DFT results

Crystal & Space group & System & Functional & Remark & Electron affinity [eV] & experiment \\
\hline
α-quartz GeO2 & P3121 & (0001) surface, 11.5 Å film & PW91 & - & 5.1 & - \\
RbNaF$_{2}$ & P4/mmm & (110) surface plane, film 13.2 angstroms in thickness & GGA-PBEsol & - & 1.0 & - \\
rutile tin dioxide & - & (100) surface plane, film 11.9 angstroms in thickness & PW91 & - & 6.6 & SnO2 (P42/mnm): electron affinity 4.8 eV \\
HZO & Pmmn & (010) surface plane, film 5.4 angstroms in thickness & GGA-PBEsol & - & 2.2 & - \\
Sc$_{2}$AlN$_{3}$ & - & film, in (10$\bar{1}$0) orientation,, film thickness ~8 Å, {211}-oriented with respect to the parent cubic axes, Lu in place of the outermost Sc & HSE06 & - & 2.7 & - \\
GaAl3As4 & Cm & (010) surface, 9.9 Å film & GGA-PBE & - & 3.9 & - \\
phenacite-type germanium nitride & - & (0001) surface plane, film 7.8 angstroms in thickness & r2SCAN+D3(BJ) & - & 5.2 & - \\
Cd$_{2}$STe & R3m & (11$\bar{2}$0) surface plane, film 8.9 angstroms in thickness & GGA-PBE & - & 4.2 & - \\
ZrGeO4 & Cmmm & (010) surface, 10.1 Å film & r²SCAN & - & 5.9 & - \\
CdZnS$_{2}$ & R3m & (11$\bar{2}$0) surface plane, film 7.9 angstroms in thickness & LDA & - & 4.4 & - \\
HfWO$_{4}$ & P2$_{1}$ & (100) surface plane, film 14.9 angstroms in thickness & GGA-PBE & - & 4.3 & - \\
In$_{2}$AlPAs$_{2}$ & Cm & (010) surface plane, film 4.2 angstroms in thickness & GGA-PBE & - & 3.6 & - \\
indium monosulfide & P6$_{3}$/mmc & ultrathin sheet, 1L nanosheet & GGA-PBEsol & - & 4.6 & - \\
α-quartz silica & P3$_{2}$21 & (0001) surface plane, film 9.1 angstroms in thickness & HSE06 & - & 4.1 & SiO2 (amorphous): electron affinity 0.9 eV (300 K, approximate) \\
GeBi$_{2}$Te$_{4}$ & R3m & ultrathin sheet, 1L nanosheet & LDA & doubtful & 4.4 & - \\
In$_{2}$TeS & Pmn2$_{1}$ & (100) surface plane, film 8.4 angstroms in thickness & GGA-PBEsol & - & 4.4 & - \\
BiSbS$_{3}$ & R3m & ultrathin sheet, 1L nanosheet & LDA & - & 5.6 & - \\
PbSnSTe & R3m & (11$\bar{2}$0) surface plane, film 8.6 angstroms in thickness & GGA-PBEsol & - & 3.7 & - \\
ilmenite-type lithium tantalate & R$\bar{3}$ & (11$\bar{2}$0) surface plane, film 5.3 angstroms in thickness & GGA-PBE & - & 3.0 & - \\
CdPdO$_{2}$ & Pmna & (110) surface plane, film 3.5 angstroms in thickness & GGA-PBEsol & - & 4.9 & - \\
zirconium triselenide & - & ultrathin sheet & GGA-PBE & - & 4.8 & - \\
WTe2 & - & sheet & HSE06 & - & 3.3 & - \\
Al$_{3}$NPAs & Imm2 & (010) surface plane, film 7.4 angstroms in thickness & r²SCAN & - & 3.8 & - \\
corundum-type In2O3 & R-3c & (0001) surface, 7.4 Å film & r2SCAN+rVV10 & - & 4.9 & In2O3 (Ia-3): electron affinity 4.5 eV \\
tetragonal strontium hafnate & - & (100) surface plane, film 8.6 angstroms in thickness & GGA-PBEsol & - & 2.3 & - \\
gallium phosphide & - & film, in (110) orientation,, roughly 8 angstroms thick & vdW-DF-C09 & - & 4.2 & - \\
Zr$_{3}$TeS$_{5}$ & - & ultrathin sheet & GGA-PBEsol & - & 5.2 & - \\
strontium magnesium fluoride & Cmc2$_{1}$ & (010) surface plane, film 22.1 angstroms in thickness & GGA-PBE & - & 1.6 & - \\
PbHgSeTe & P6$_{3}$mc & ultrathin sheet, 2-layer stack & LAK & doubtful & 5.4 & - \\
titanium dioxide & Pnma & (001) surface plane, film 13.5 angstroms in thickness & r²SCAN & - & 3.9 & TiO2 (phase not stated): electron affinity 4.2 eV (approximate, solar cell photoanode) \\
zinc-blende gallium nitride & - & (110) surface plane, film 11.1 angstroms in thickness & LDA & - & 4.6 & GaN (P63mc): electron affinity 4.11 eV \\
InBP$_{2}$ & R3m & (11$\bar{2}$0) surface plane, film 3.6 angstroms in thickness & GGA-PBEsol & - & 4.2 & - \\